DFT results

Formula & Symmetry & Case & Theory & Remark & Result \\
\hline
SnCuO2 & - & two-dimensional crystal & PBE+SOC & doubtful & DOS near E_F (about ±0.2 eV) 0.279 states/eV per atom \\
TiCoPdSn & No. 216 & at p = 15 GPa & rev-vdW-DF2 & - & DOS near E_F (about ±0.2 eV) 0.917 states/eV per atom; ⟨v_F⟩ 2.359 10⁵ m/s \\
TaSiC2 & No. 160 & - & DFT (PBE) & - & DOS near E_F (about ±0.2 eV) 0.389 states/eV per atom; ⟨v_F⟩ 3.620 10⁵ m/s \\
Ti2CuAl & No. 65 & ε_[100] = +2.4%, uniaxial & DFT (PBE) & - & DOS near E_F (about ±0.2 eV) 1.094 states/eV per atom; ⟨v_F⟩ 2.826 10⁵ m/s; energy difference ΔE with respect to the unstrained lattice 2.350 meV per atom; σ_uniaxial (tensile > 0) 1.861 GPa \\
MoWN2 & No. 44 & - & AM05 & - & DOS near E_F (about ±0.2 eV) 0.502 states/eV per atom; ⟨v_F⟩ 6.104 10⁵ m/s \\
MoRu2Al & No. 225 & - & PW91 & - & DOS near E_F (about ±0.2 eV) 0.856 states/eV per atom; ⟨v_F⟩ 2.632 10⁵ m/s \\
BaCuAlH6 & No. 216 & - & revTPSS & - & DOS near E_F (about ±0.2 eV) 0.053 states/eV per atom \\
Eu2AgCuAs2 & P-6m2 & - & DFT (PBEsol) & doubtful & DOS near E_F (about ±0.2 eV) 0.796 states/eV per atom; spin polarization P close to the Fermi level 94.95 % \\
TaSnS4 & - & two-dimensional crystal, biaxially strained in plane by +2% & r2SCAN meta-GGA & - & DOS near E_F (about ±0.2 eV) 0.400 states/eV per atom \\
NiCu2Zn & No. 123 & - & AM05 & - & DOS near E_F (about ±0.2 eV) 0.280 states/eV per atom; ⟨v_F⟩ 6.353 10⁵ m/s \\
lanthanum digermanide & No. 191 & - & DFT (PBE) & - & DOS near E_F (about ±0.2 eV) 0.710 states/eV per atom; ⟨v_F⟩ 5.231 10⁵ m/s \\
L12 AuCu3 & - & at p = 4 GPa & PW91 & - & DOS near E_F (about ±0.2 eV) 0.264 states/eV per atom \\